We ran r²SCAN ΔSCF on a Ga atom (with a share of the trapped electrons; neighbours O at 1.91, 1.93 and 2.10 Å; nearest metal Ga at 2.48 Å; 3.69 Å from the defect) at interstitial H (charge -1; as a hydroxyl; nearest metals Ga at 2.4 Å, Ga at 2.7 Å, Ga at 3.6 Å, Ga at 3.7 Å and Ga at 3.7 Å) in glassy Ga2O3 (remark: not checked against measurements; a learned potential made the glass; metals trap two of the electrons, and in HSE06 such forms are almost never as stable as charge +1; without the cell's charged background, about 0.2 eV higher per unit of positive charge) and found that its XPS chemical shift ΔEb of the Ga 2p level relative to its mean in the defect-free film is -0.63 eV.